According to DFT (LDA), CuLuO2 (R-3m) has a softest optical mode frequency at q = 0 (negative if unstable) of 112.2 cm-1, a one-third of the trace of the high-frequency dielectric tensor of 5.233, a n_∞ (orientational average) of 2.288 and an optical birefringence (extraordinary minus ordinary) of -0.148. According to PET-OMAD-S (machine-learned potential), Ga5InAs6 (P31m) has a softest optical mode frequency at q = 0 (negative if unstable) of 51.60 cm-1, a mean κ_lat (T = 300 K) of 16.06 W m⁻¹ K⁻¹, an in-plane (⊥ c) lattice thermal conductivity at 300 K of 15.77 W m⁻¹ K⁻¹, a lattice thermal conductivity in the c direction at 300 K of 16.65 W m⁻¹ K⁻¹ and an average lattice thermal conductivity of the isotopically pure crystal at 300 K of 16.17 W m⁻¹ K⁻¹. At the DFT-PBEsol level, AlRu2Sc3 (P4/mmm) shows a softest optical mode frequency at q = 0 (negative if unstable) of 110.3 cm-1. According to r2SCAN+D3(BJ), indium monosulfide (R-3m) has a softest optical mode frequency at q = 0 (negative if unstable) of 48.09 cm-1. According to DFT-PBEsol, Zr2TiSb (P4/mmm) has a softest optical mode frequency at q = 0 (negative if unstable) of 151.8 cm-1. At the DFT-r2SCAN level, spinel zinc orthostannate (Fd-3m) shows a softest optical mode frequency at q = 0 (negative if unstable) of 113.8 cm-1. According to PET-OMat-S (machine-learned potential), Sn4SiGe5 (Cm) has a softest optical mode frequency at q = 0 (negative if unstable) of 47.72 cm-1. According to GFN1-xTB (tight binding), cubic indium phosphide (F-43m) (+2% (110) biaxial strain) has a softest optical mode frequency at q = 0 (negative if unstable) of 314.9 cm-1. At the DFT (LDA) level, TiSi2-type Al2Ru (+1.5% [010] uniaxial strain) shows a softest optical mode frequency at q = 0 (negative if unstable) of 136.0 cm-1. At the HISS level, Ni5Ta (P-62m) shows a softest optical mode frequency at q = 0 (negative if unstable) of 127.8 cm-1. According to DFT-HSE06, GaAgCa2 (Fm-3m) has a softest optical mode frequency at q = 0 (negative if unstable) of 62.52 cm-1. At the PET-OMat-S (machine-learned potential) level, LuCaTeSe (R3m) shows a softest optical mode frequency at q = 0 (negative if unstable) of 110.0 cm-1.